DFT results

r2SCAN meta-GGA gives a (0 0 1)-oriented surface of Ta2ReSn (No. 129) a work function of 5.0 eV.

In the lab, Cd (P63/mmc) shows a work function of 4 eV (photoelectric). r2SCAN+rVV10 gives a (10-10)-oriented surface of hcp cadmium metal (No. 194) a work function of 4.1 eV.

r2SCAN meta-GGA gives ZnTa3Se6 (P6322) a magnetic moment of 0.0 μB/atom.

HSE06 hybrid DFT gives HgSi2O4 (No. 156) a calculated band gap of 2.9 eV.

r2SCAN meta-GGA predicts that Ra2HfTiO6 (No. 225) has a shear modulus of 109 GPa and a Young's modulus of 269 GPa.

r2SCAN+rVV10 predicts that NdCuTe2 (No. 14) has a volume of 27 Å³/atom.

HSE06 hybrid DFT gives PmCd2F7 (No. 194) (remark: 4f levels left out) a calculated least direct gap of 6.28 eV and a calculated band gap with spin-orbit coupling of 5.80 eV.

HSE06+D3 gives CsYZnTe3 (No. 63) a calculated band gap of 2.0 eV.

r2SCAN meta-GGA gives a (20-21)-oriented surface of PtIn (No. 194) a surface energy of 1.1 J/m2.

r2SCAN meta-GGA predicts that a (1 0 3)-oriented surface of Zr2Sn (No. 62) has a work function of 3.8 eV.

r2SCAN+rVV10 predicts that NaTlTe2 (No. 122) has a calculated least direct gap of 0.95 eV.

r2SCAN meta-GGA gives Ba12Lu23AuO48 (No. 6) (ISPIN = 1) a volume of 15 Å³/atom.